crystal, system, functional, remark, kt² [%]
"AlN (wurtzite), Ca content 8.33% and Ge content 8.33% of cation sites", "stress-free, one quasi-random Al40Ca4Ge4N48 cell", r2SCAN+rVV10, this method missed its lab check, 6.6